Simulation summary

Formula	Symmetry	Functional	Number of electrons in occupied 3p states per Cl atom	Centroid of the occupied Cl 3p PDOS (E_VBM = 0) [eV]
Hg₂BaO₂Cl₂	P4/mbm	r2SCAN	5.8	-1.63